* Ta2TiIr [Fm-3m]: r²SCAN average DOS within approximately ±0.2 eV of the Fermi level 0.649 states/eV per atom, ⟨vF⟩ 4.131 10⁵ m/s
* CuPd [P3m1], on the lattice of RhPd: GGA-PBEsol average DOS within approximately ±0.2 eV of the Fermi level 0.620 states/eV per atom, ⟨vF⟩ 5.232 10⁵ m/s, direction-averaged Drude plasma frequency 6.239 eV, intraband plasma frequency ωp (E ∥ ab) 6.706 eV, bare c-axis plasma frequency ωp,c 5.178 eV, ρ × λ (directional average) 8.078 10⁻¹⁶ Ω m²
* Ni2AuPb [Fm-3m]: BEEF-vdW average DOS within approximately ±0.2 eV of the Fermi level 0.765 states/eV per atom, ⟨vF⟩ 4.704 10⁵ m/s, GH 24.13 GPa, isotropic Young's modulus in the Voigt–Reuss–Hill (VRH) scheme 67.21 GPa, C11 117.4 GPa, C12 97.60 GPa
* Ru5Ag3 [Amm2]: GGA-PBEsol average DOS within approximately ±0.2 eV of the Fermi level 1.081 states/eV per atom, GH 46.93 GPa, isotropic Young's modulus in the Voigt–Reuss–Hill (VRH) scheme 130.2 GPa, νH 0.388, aggregate compressional wave velocity VP 4.693 km s⁻¹, shear sound speed (polycrystalline) 2.009 km s⁻¹
* Ta2ZrWC3 [R3m]: OFR2 average DOS within approximately ±0.2 eV of the Fermi level 0.414 states/eV per atom
* SrMgZn2Ga2 [P-3m1]: GGA-PBEsol average DOS within approximately ±0.2 eV of the Fermi level 0.374 states/eV per atom, GH 31.56 GPa, isotropic Young's modulus in the Voigt–Reuss–Hill (VRH) scheme 79.30 GPa, C11 121.8 GPa, C12 39.98 GPa, C13 25.97 GPa
* V2B3 [Cmcm], -2% biaxial strain in the (001) plane: HSE average DOS within approximately ±0.2 eV of the Fermi level 0.282 states/eV per atom, strain-induced change in total energy 15.74 meV per atom, avg. in-plane stress (+ = tension) -16.22 GPa
* CoRh2Pt [I-4m2], on the lattice of RuRh2Pt: WC average DOS within approximately ±0.2 eV of the Fermi level 1.505 states/eV per atom, ⟨vF⟩ 2.884 10⁵ m/s, spin polarisation of the electronic states near the Fermi level -15.82 %, max. atomic spin moment ms 1.924 μB
* YNiHgGe2 [I-4m2], +2.25% biaxial strain in the (001) plane: r²SCAN average DOS within approximately ±0.2 eV of the Fermi level 0.271 states/eV per atom, strain-induced change in total energy 7.423 meV per atom, avg. in-plane stress (+ = tension) 2.652 GPa
* MoMnAl [I4mm]: r²SCAN average DOS within approximately ±0.2 eV of the Fermi level 0.459 states/eV per atom, ⟨vF⟩ 3.590 10⁵ m/s
* Au2AgGa [R-3m]: LDA average DOS within approximately ±0.2 eV of the Fermi level 0.298 states/eV per atom, ⟨vF⟩ 9.614 10⁵ m/s
* MgHf3N4 [Pm-3m]: HISS average DOS within approximately ±0.2 eV of the Fermi level 0.121 states/eV per atom
* PtGeSTe [C2/m]: HSE average DOS within approximately ±0.2 eV of the Fermi level 0.465 states/eV per atom
* HfTaV [Imma]: HISS+SOC (remark: doubtful: the cells may be in different spin or electronic states, so their differences needn't come from the stated change) average DOS within approximately ±0.2 eV of the Fermi level 0.889 states/eV per atom
* FePd [I41/amd]: LDA average DOS within approximately ±0.2 eV of the Fermi level 1.030 states/eV per atom, ⟨vF⟩ 2.882 10⁵ m/s, spin polarisation of the electronic states near the Fermi level -71.70 %, max. atomic spin moment ms 2.725 μB; vs measured: FePd (CuAu (L1_0) type, ordered, P4/mmm): ordered moment 2.9 μB (for Fe, extrapolated to 0 K, neutron diffraction and magnetization)
* B2 RuAl [Pm-3m], +0.5% biaxial strain in the (110) plane: LDA average DOS within approximately ±0.2 eV of the Fermi level 0.765 states/eV per atom, ⟨vF⟩ 5.755 10⁵ m/s, direction-averaged Drude plasma frequency 7.939 eV, ρ × λ (directional average) 5.503 10⁻¹⁶ Ω m², strain-induced change in total energy 0.858 meV per atom, avg. in-plane stress (+ = tension) 2.181 GPa
* Sr2CuO3 [Immm], under biaxial strain of +2.4% in the (001) plane: LAK average DOS within approximately ±0.2 eV of the Fermi level 0.113 states/eV per atom
* SnTiGe2Te2 [P4mm], +2.4% uniaxial deformation along [001]: WC average DOS within approximately ±0.2 eV of the Fermi level 0.449 states/eV per atom
* NaSnH [Ama2]: GGA-PBEsol average DOS within approximately ±0.2 eV of the Fermi level 0.053 states/eV per atom, GH 10.16 GPa, isotropic Young's modulus in the Voigt–Reuss–Hill (VRH) scheme 26.18 GPa, νH 0.289, aggregate compressional wave velocity VP 3.019 km s⁻¹, shear sound speed (polycrystalline) 1.645 km s⁻¹
* PdCuIn2 [P4/mmm]: MGGAC average DOS within approximately ±0.2 eV of the Fermi level 0.263 states/eV per atom, ⟨vF⟩ 10.16 10⁵ m/s
* TiCr5 [C2/m], under biaxial strain of -2.4% in the (010) plane: r2SCAN+rVV10 average DOS within approximately ±0.2 eV of the Fermi level 0.631 states/eV per atom
* Hf3ZrN2 [Amm2], keeping the ZrTi3N2 lattice: HSE average DOS within approximately ±0.2 eV of the Fermi level 0.308 states/eV per atom
* Mo5Cu [P4/mmm]: HSE average DOS within approximately ±0.2 eV of the Fermi level 0.580 states/eV per atom
* ScPtCu [I4mm]: AM05 average DOS within approximately ±0.2 eV of the Fermi level 0.530 states/eV per atom, ⟨vF⟩ 4.359 10⁵ m/s